Computed values

Within ωB97M-V//PBE0-D3(BJ), the gas-phase reaction SnF4 + H2O → SnF3(OH) + HF (remark: not checked against measurements) is found to have a reaction enthalpy at 298 K of 16.7 kJ/mol, a Gibbs energy of reaction at 298 K and 1 bar of 11 kJ/mol, a Gibbs energy of reaction at 500 K and 1 bar of 7 kJ/mol and a Gibbs energy of reaction at 700 K and 1 bar of 3 kJ/mol.
Within r2SCAN meta-GGA, C11b-WSi₂ (103)[010] STGB with interstitial B (lowest-energy site, one solute atom per 1.00 nm²) is found to have a shortest B-Si distance from the solute of 1.92 Å, a shortest B-W distance from the solute of 2.19 Å, a Bader charge of the B solute of -2.41 e and a Voronoi volume of the B solute of 8.9 Å³.
an O-O dimer formed by self-trapped holes (peroxide, defect charge +2) in an amorphous oxide with cation ratio In:Ga:Zn = 3:1:2 (on atoms within a few Å of an O site at the VBM, initially bonded to Zn (1.96 Å), In (2.05 Å) and In (2.07 Å), EF at the CBM, relative to the pristine film) was studied in HISS (remark: a learned potential made the glass; not checked against measurements, and a related check on crystals missed; one site in one model), where its formation energy (charge +2) equals 3.71 eV.
Within rev-vdW-DF2, Ru(acac)2 → Ru(CH₃C(O)CHC(CH₂)O)(acac) + H (all species adsorbed on Ru(0001)) (acac: acetylacetonate) (remark: this method missed its lab check) is found to have an activation barrier from the adsorbed reactant of 0.23 eV.
Within r2SCAN meta-GGA, wz-Al₀.₇₅Sc₀.₂₅N with a cation-site Ga concentration of 16.7% (ε = -2% (biaxial), (0001) film, Al₂₈Sc₁₂Ga₈N₄₈ SQS supercell, collective wurtzite-to-wurtzite inversion via the layered-hexagonal geometry) is found to have a spontaneous polarization (half the charge switched along c) of 130.0 μC/cm².
The band of the torsion of CH3 bonded to N (3 modes per cell) at the reacting site after the step O-H* + HfCp(NMe2)3 → O-Hf(C5H5)(NMe2)2* + HNMe2 on α-cristobalite SiO2(101) with 4.9 single silanols per nm² (1.6 nm² cell) was studied in r2SCAN+rVV10 (remark: such values missed their lab check in r2SCAN+rVV10; the product may have lower forms; less sure, as it couples to atoms that were held), where its harmonic wavenumber of the band's lowest mode equals 303 cm-1, its harmonic wavenumber of the band's highest mode equals 350 cm-1, its harmonic wavenumber (as seen by a field normal to the surface) equals 336 cm-1 and its harmonic wavenumber (as seen by a field parallel to the surface) equals 315 cm-1.
Within HSE06 hybrid DFT, a Ga atom (bonded to 4 O at 1.82 to 1.88 Å; 2.7 Å from the defect's centre; 5.8 Å into the amorphous InGaZnO4 from the interface) at an O vacancy (charge +2; 6.5 Å into the amorphous InGaZnO4 from the interface) in a stack of a-HfO₂ on a-InGaZnO₄ (remark: one small model of the interface) is found to have an intrinsic-atomic-orbital (IAO) charge of Ga (ground state) of 1.13 e.
electron-impact cracking of InF(OH)₂ gas to In(OH)₂⁺ + F + 2e⁻ was studied in PBE0-D3(BJ)//ωB97X-D3(BJ) (remark: not checked against measurements), where its thermochemical threshold energy at 0 K equals 12.13 eV.